We ran r2SCAN+SOC on orthorhombic HfTi$_2$N$_2$ [Immm, No. 71] and found that its volume is 12.3 Å³/atom.